First-principles data

a-InGaZnO (In:Ga:Zn = 4:1:1), In atom (bonded to 6 O at 2.13 to 2.30 Å), quenched structure 2, no defects
functional: r2SCAN with semicore states
remark: such values missed their lab check, which had only other elements; a learned potential made the glass
C_Q(¹¹⁵In): 174 MHz